We ran r2SCAN+D3(BJ)-ATM on YAgO2 (space group No. 12) and found that its static relative permittivity is 9.8.
When Cs2Y2S3Te (space group P3m1) is calculated with r2SCAN, the static relative permittivity is 11.9.